Simulation summary

We ran RPBE on r2SCAN geometries on Bi impurity in zirconium carbide (ZrC) (Fm$\bar{3}$m, #225) (rich limits set by the pure elements or spontaneous vacancies, ignoring other compounds) (remark: the same calculation in r2SCAN missed its lab check; this route is in doubt) and found that its equilibrium activation energy of diffusion by Zr vacancies, from its most stable site (Zr-rich) is 9.72 eV and its equilibrium activation energy of diffusion by Zr vacancies, from its most stable site (C-rich) is 8.09 eV.
We ran optB86b-vdW on r2SCAN geometries on Ca impurity in zirconium nitride (ZrN) (Fm$\bar{3}$m, #225) (rich limits set by the pure elements or spontaneous vacancies, ignoring other compounds) (remark: the same calculation in r2SCAN missed its lab check) and found that its equilibrium activation energy of diffusion by Zr vacancies, from its most stable site (Zr-rich) is 7.31 eV and its equilibrium activation energy of diffusion by Zr vacancies, from its most stable site (N-rich) is 4.49 eV.